First-principles data

## AgCu₄Hf (F4̄3m, no. 216)
DFT (r2SCAN) results
remark: metallic, and in good metals electrons carry most of the heat
Pugh's ratio B/G: 2.17
longitudinal speed of sound: 4.85 km/s
shear sound velocity: 2.59 km/s
Debye-averaged speed of sound: 2.90 km/s
Debye temperature: 360 K
minimal lattice thermal conductivity (k_min): 0.97 W/m·K